First-principles data

amorphous In-Ga-Zn oxide (In:Ga:Zn = 2:3:1), Ga atom (bonded to 6 O; 2.51 Å from the defect) at interstitial H (charge +1; as a hydroxyl; nearest metals Ga at 2.4 Å, Ga at 2.5 Å, In at 2.7 Å, Ga at 2.9 Å and Ga at 3.0 Å)
functional: LAK on r2SCAN geometries
remark: such values missed their lab check; a learned potential made the glass
⁷¹Ga quadrupolar coupling constant C_Q: -5.9 MHz

monoclinic zirconia, substitutional Nb on the Zr site neighboring a F interstitial defect, charge +1, spin 1/2, about C1 symmetry, nucleus: Zr with 7 O at 2.05 to 2.28 Å, 3.03 Å from the atom with the most spin
functional: r2SCAN on HSE06 geometries
remark: a lower, rearranged state exists; the isotropic part is numerically unsure by about 3 MHz; the isotropic part lacks core polarization; in a test radical the isotropic part was over 25% off the all-electron value
isotropic hyperfine parameter a for zirconium-91: 3.81 MHz

α-arsenic telluride, substitutional Ag on the As site, Wyckoff position 4i, 6-fold coordinated by Te, average bond length 2.87 Å
functional: DD-RSH-CAM
remark: this charge state isn't settled
d_NN(Ag–Te) at q = 0: 2.76 angstrom
Ag off-site displacement, q = 0: 0.15 angstrom
d_NN(Ag–Te) at q = -1: 2.73 angstrom
Ag off-site displacement, q = -1: 0.27 angstrom
d_NN(Ag–Te) at q = -2: 2.84 angstrom
Ag off-site displacement, q = -2: 0.14 angstrom

monoclinic hafnium oxide, substitutional W on the Hf site neighboring a missing Hf atom, charge -3, spin 1/2, about C1 symmetry, nucleus: Hf with 7 O at 2.04 to 2.23 Å, 3.44 Å from the atom with the most spin
functional: hybrid DFT (HSE06)
Voronoi spin population of the atom: 0.005 electrons
N_d↑ − N_d↓ in the atom's PAW sphere: 0.005 electrons

InGaZnO4 [P2/m], Ga on Zn's site next to a vacancy of In, with its cations ordered, on the In site with 6 O neighbours at a mean 2.19 Å, net spin 1 μB at charge -1 and 0 μB at charge -2
functional: DFT (r2SCAN)
remark: this method missed its lab check
transition level ε(-2/-1) measured from the VBM: 0.45 eV
transition level ε(-2/-1) measured down from the CBM: 1.34 eV

bare Nb(110), ordered monolayer of the carboxylic acid C11H5F17O2 (R-COOH → RCOO* + ½ H2, R = 1H,1H,2H,2H-perfluorodecyl)
functional: BEEF-vdW on rev-vdW-DF2 geometries
remark: this kind of calculation missed its lab check; at one density or more, a carboxylate has bent over, and binds through its carbon too
surface density that minimises the energy per adsorbed molecule (2.61, 3.26 and 3.72 compared): 3.26 molecules/nm²

monoclinic gallium oxide, substitutional In on the Ga site neighboring substitutional Mg on the Ga site, charge -1, on the Ga site with 6 O at 1.94 to 2.07 Å, atom: Mg with 6 O at 1.98 to 2.15 Å, part of the defect
functional: HSE06 ΔSCF on r2SCAN geometries
remark: such values missed their lab check, which had only other elements; the frozen core may make Mg's shifts 10 to 20% too large
Mg 2p core-level shift with respect to Mg_Ga in the -1 charge state: 0.01 eV

the reaction Al(CH3)2Cl* → Al(CH3)Cl* + CH3* on Al-terminated RuAl(100) precovered with 3.1 (Cp) per nm², 1.61 nm² cell
functional: r2SCAN+rVV10//rev-vdW-DF2
remark: the same calculation in rev-vdW-DF2 missed its lab check on clean surfaces' barriers; the saddle has no imaginary mode on a rigid slab; any barrier to entering the layer is left out
saddle-point energy with respect to the gaseous reactant: 0.57 eV